{"formula": "a-Al2O3 with an OH site density of 7.2 sites/nm²", "case": "reaction C4H7O2* + H* → C3H8 + CO2* at a full inhibitor layer of butanoic acid (bound by nPrCOOH + OH* → C4H7O2* + H2O; 4.5 per nm²), 1.11 nm² supercell", "xc": "transition-state theory on r2SCAN+rVV10", "remark": "this method missed its lab check on layers' densities and losses; one patch of a glass that a learned potential made; the slab has a lower form; with estimated vibrations", "forward Arrhenius parameter lg(A/s⁻¹) at 250 °C": 13.2, "log10 k_fwd (k_fwd in s⁻¹) at 250 °C": -10.1}
{"formula": "bare (0001) face of ruthenium", "case": "reaction CH3O3S* → CH3O2S* + O* at a full inhibitor layer of methanesulfonic acid (bound by MeSO3H → CH3SO3* + ½ H2; 5.7 per nm²), 1.57 nm² supercell", "xc": "transition-state theory on r2SCAN+rVV10", "remark": "this method missed its lab check on layers' densities and losses; with estimated vibrations", "forward Arrhenius parameter lg(A/s⁻¹) at 250 °C": 15.0, "log10 k_fwd (k_fwd in s⁻¹) at 250 °C": -2.8}